Computed values

formula & case & functional & remark & NQCC of ⁶¹Ni [MHz] \\
\hline
rutile germanium dioxide & $\mathrm{Ni_{Ge}}$, charge -2, spin 1, about D2h symmetry, nucleus: Ni with 6 O at 1.99 to 2.01 Å, part of the defect and with the most spin & DD-PBE0 on HSE06 geometries & not checked against measurements & -1.42 \\
tetragonal strontium titanate & $\mathrm{Ni_{Ti}}$, charge -2, spin 1, about C4h symmetry, nucleus: Ni with 6 O at 2.04 Å, part of the defect and with the most spin & r2SCAN on HSE06 geometries & not checked against measurements; some of the distortion may be the host's own & 0.00 \\